Computed values

When Ba8Rh2Ir (C2/m) is calculated with r²SCAN+rVV10, the iridium site moment is 0.08 Bohr magnetons.
We ran r2SCAN meta-GGA on NaInP2O7 (P21/c) and found that its splitting of the top two valence bands is 0.06 eV.
When tetragonal Al₄PtPd₃La₂ (P4̄m2) is calculated with r2SCAN meta-GGA, the absorption cross section per unit volume of a small sphere in water from 400 to 700 nm is 30 μm²/μm³ and the absorption cross section per unit volume of a small sphere in water from 700 to 1350 nm is 5.2 μm²/μm³.
We ran r2SCAN meta-GGA on Sc2Co3Ir (R-3m) and found that its unscreened Drude plasma frequency ħω_p is 3.59 eV, its minimum Drude plasma frequency over polarization directions is 3.48 eV, its lowest-energy plasmon is 10.49 eV, its plasmonic figure of merit −ε′/ε″ at 633 nm is 0.09, its absorptance averaged over the solar spectrum in the opaque limit is 38 % and its luminous transmittance of a 10 nm thick film is 18 %.
When orthorhombic Ni₆WV (Pmm2) is calculated with r2SCAN meta-GGA, the zz component of the V electric-field-gradient tensor in its principal axis system is 1.61 ×10²¹ V/m², the electric field gradient asymmetry η at the vanadium nucleus is 0.65, the size of the V NMR quadrupolar coupling CQ is 2.03 MHz, the highest-frequency V NQR line is 0.415 MHz, the zz component of the W electric-field-gradient tensor in its principal axis system is 7.63 ×10²¹ V/m² and the electric field gradient asymmetry η at the tungsten nucleus is 0.42.
We ran r²SCAN+rVV10 shifted to the HSE06 gap on orthorhombic TaAg₂CsS₄ (Ama2) and found that its photon energy at which the direct absorption coefficient reaches 1 μm⁻¹ is 3.30 eV, its calculated absorption edge offset above Eg is 0.16 eV, its photon energy at which the direct absorption coefficient reaches 10 μm⁻¹ is 3.50 eV, its direct contribution to the absorption coefficient at 589 nm is 0.00 per μm and its theoretical maximum power conversion efficiency of a 0.5 μm thick solar cell from direct absorption is 2.2 %.
We ran r2SCAN meta-GGA on rhombohedral TaLi₇O₆ (R3) and found that its zz component of the Ta electric-field-gradient tensor in its principal axis system is -6.71 ×10²¹ V/m², its electric field gradient asymmetry η at the tantalum nucleus is 0.00, its size of the Ta NMR quadrupolar coupling CQ is 514 MHz and its highest-frequency Ta NQR line is 110 MHz.
When triclinic FeMgF₆ (P1̄) is calculated with r²SCAN+U shifted to the HSE06 gap, the n(589 nm) at 62° from the a axis is 1.57, the n(589 nm) at 41° from the a axis is 1.85 and the RI at 589 nm (30° from the c axis) is 1.92.
We ran r²SCAN+rVV10 on the 119Sn Mössbauer spectrum of monoclinic SnLa₄SbS₂ (P2/m) and found that its Sn isomer shift δ (vs. CaSnO₃ or SnO₂) is 2.01 mm/s and its Mössbauer quadrupole splitting of tin is 0.02 mm/s.
We ran r2SCAN meta-GGA on trigonal Ru₃Mn₈W (P3m1) and found that its calculated electronic band gap is 0.0 eV.
When MgAgSb (F-43m) is calculated with r²SCAN+rVV10, the ε1 at 633 nm is 17 and the imaginary permittivity ε″ at 633 nm is 11.
When monoclinic Zr₂Hf₂C₃ (C2/m) is calculated with r2SCAN meta-GGA, the modulus of rigidity is 137 GPa, the Young's modulus is 330 GPa, the Poisson coefficient is 0.20, the density is 9.32 g cm⁻³, the inverse volume compressibility is 183 GPa and the universal anisotropy index (5G_V/GR + KV/KR − 6) is 0.05.
We ran r2SCAN meta-GGA on tetragonal GaNb₂Ti (P4/mmm) and found that its CIE L* is 81, its CIELAB a* is 2, its CIE 1976 b* coordinate is 2 and its colour coordinate C* (CIELAB) is 3.
We ran r²SCAN+U on Fe(VO)2(PO4)2 (P21/c) and found that its formation energy relative to the convex hull is 0.0 meV/atom and its density is 3.65 g cm⁻³.
When tetragonal Rh₂Mg₃ (P4/mbm) is calculated with r2SCAN meta-GGA, the ⟨q_Bader⟩(Mg) is 1.53 e and the ⟨q_Bader⟩(Rh) is -2.29 e.
When rhombohedral Ru₃FeLa₂ (R3̄m) is calculated with r2SCAN meta-GGA, the spectral extent of optical hyperbolicity is 0.00 eV and the mean imaginary part of the interband dielectric function from 800 to 2500 nm is 61.